Computed values

| crystal | space group | system | functional | remark | result |
|---|---|---|---|---|---|
| D019 Al3Y | P63/mmc, hexagonal | relaxed using the r2SCAN functional | LAK + Boltzmann transport with a constant relaxation time | the same calculation in r2SCAN missed its lab check on Hall coefficients for a constant mean free path; so anisotropic that a polycrystal's value can lie far from the mean | ordinary weak-field Hall coefficient at 295 K (negative if electron-like) (field along a) 4.15 ×10⁻¹⁰ m³/C; ordinary weak-field Hall coefficient at 295 K (negative if electron-like) (field along c) 2.66 ×10⁻¹⁰ m³/C; ordinary weak-field Hall coefficient at 295 K (negative if electron-like) (averaged over directions) 3.65 ×10⁻¹⁰ m³/C |
| Ti2InN | P63/mmc | - | r²SCAN + Boltzmann transport with electron-phonon scattering | this method missed its lab check on Hall coefficients for a constant mean free path | ordinary weak-field Hall coefficient at 295 K (negative if electron-like) (field along a) -11.2 ×10⁻¹⁰ m³/C; ordinary weak-field Hall coefficient at 295 K (negative if electron-like) (field along c) -9.62 ×10⁻¹⁰ m³/C; ordinary weak-field Hall coefficient at 295 K (negative if electron-like) (averaged over directions) -10.7 ×10⁻¹⁰ m³/C; phonon-limited Hall mobility at 295 K (from the means over directions) 32 cm²/(V s) |
| CaMgPd | Pnma, orthorhombic | r2SCAN cell and atomic positions, with c > a > b | r²SCAN with spin–orbit coupling + Boltzmann transport with a constant relaxation time | the same calculation in r2SCAN missed its lab check on Hall coefficients for a constant mean free path | ordinary weak-field Hall coefficient at 295 K (negative if electron-like) (field along a) -1.96 ×10⁻¹⁰ m³/C; ordinary weak-field Hall coefficient at 295 K (negative if electron-like) (field along b) 0.536 ×10⁻¹⁰ m³/C; ordinary weak-field Hall coefficient at 295 K (negative if electron-like) (field along c) -0.758 ×10⁻¹⁰ m³/C; ordinary weak-field Hall coefficient at 295 K (negative if electron-like) (averaged over directions) -0.726 ×10⁻¹⁰ m³/C |
| hcp Re | - | relaxed using the r2SCAN functional | LAK + Boltzmann transport with a constant relaxation time | the same calculation in r2SCAN missed its lab check on Hall coefficients for a constant mean free path; the lattice has imaginary phonons at 295 K in one or more functionals | ordinary weak-field Hall coefficient at 295 K (negative if electron-like) (field along a) 0.950 ×10⁻¹⁰ m³/C; ordinary weak-field Hall coefficient at 295 K (negative if electron-like) (field along c) 2.34 ×10⁻¹⁰ m³/C; ordinary weak-field Hall coefficient at 295 K (negative if electron-like) (averaged over directions) 1.41 ×10⁻¹⁰ m³/C |
| BaBi3 | Pm-3m, cubic | - | PBEsol + Boltzmann transport with electron-phonon scattering | the same calculation in r2SCAN missed its lab check on Hall coefficients for a constant mean free path; without dispersion, so weakly bound layers or chains may lie too far apart; the lattice has imaginary phonons at 295 K in one or more functionals | ordinary weak-field Hall coefficient at 295 K (negative if electron-like) 2.53 ×10⁻¹⁰ m³/C; phonon-limited Hall mobility at 295 K 6.4 cm²/(V s) |
| thiospinel NiCo2S4 | - | relaxed using the r2SCAN functional | LAK + Boltzmann transport with a constant mean free path | the same calculation in r2SCAN missed its lab check | ordinary weak-field Hall coefficient at 295 K (negative if electron-like) -4.63 ×10⁻¹⁰ m³/C |
| CaBe2Ge2-type SrPt2As2 | - | relaxed using the r2SCAN functional | LAK + Boltzmann transport with a constant relaxation time | the same calculation in r2SCAN missed its lab check on Hall coefficients for a constant mean free path; so anisotropic that a polycrystal's value can lie far from the mean | ordinary weak-field Hall coefficient at 295 K (negative if electron-like) (field along a) 6.64 ×10⁻¹⁰ m³/C; ordinary weak-field Hall coefficient at 295 K (negative if electron-like) (field along c) -2.43 ×10⁻¹⁰ m³/C; ordinary weak-field Hall coefficient at 295 K (negative if electron-like) (averaged over directions) 3.62 ×10⁻¹⁰ m³/C |
| C54 TiGe2 | - | r²SCAN geometry, a < b < c setting | LAK + Boltzmann transport with a constant relaxation time | the same calculation in r2SCAN missed its lab check on Hall coefficients for a constant mean free path; the mean Hall coefficient's sign depends on the scattering that is assumed | ordinary weak-field Hall coefficient at 295 K (negative if electron-like) (field along a) -0.771 ×10⁻¹⁰ m³/C; ordinary weak-field Hall coefficient at 295 K (negative if electron-like) (field along b) -1.28 ×10⁻¹⁰ m³/C; ordinary weak-field Hall coefficient at 295 K (negative if electron-like) (field along c) -1.13 ×10⁻¹⁰ m³/C; ordinary weak-field Hall coefficient at 295 K (negative if electron-like) (averaged over directions) -1.06 ×10⁻¹⁰ m³/C |